Simulation summary

With r2SCAN shifted to the HSE06 gap, we obtain for CsNdO2 (P63/mmc) (remark: 4f levels left out) an onset of direct absorption at 1 per μm of 4.37 eV, a calculated onset above band gap of 0.12 eV, an onset of direct absorption at 10 per μm of 5.27 eV, a direct absorption at 589 nm of 0.00 per μm and an efficiency of an ideal solar cell 0.5 μm thick by direct absorption of 0.0 %. Calculations on Mg4Ag2In3 (P-1) with DFT (r2SCAN) yield a mean Bader basin volume (Mg) of 7.5 Å³, a mean Bader basin volume (Ag) of 29.8 Å³ and a mean Bader basin volume (In) of 32.7 Å³.